Calculated properties

underdense amorphous InGaZnO$_{4}$ of density 4.75 g/cm³, O atom (bonded to 1 In and 2 Zn at 1.87 to 2.05 Å), non-defective cell, melt-quench realization 3 by r²SCAN with semicore states (remark: such values missed their lab check; a learned potential made the glass) → ¹⁷O quadrupole coupling constant (C_Q) 5.14 MHz